DFT results

[r2SCAN] Zr4In2CP (space group P-3m1): average interband contribution to Im(ε) in the 800–2500 nm range = 30
[r2SCAN] LaCr2Si2C (space group P4/mmm): average interband contribution to Im(ε) in the 800–2500 nm range = 32
[r2SCAN] Fe4 Hf1 Ti5 (space group P4/mmm, no. 123): average interband contribution to Im(ε) in the 800–2500 nm range = 32
[r2SCAN] TaAs (space group P-6m2): average interband contribution to Im(ε) in the 800–2500 nm range = 18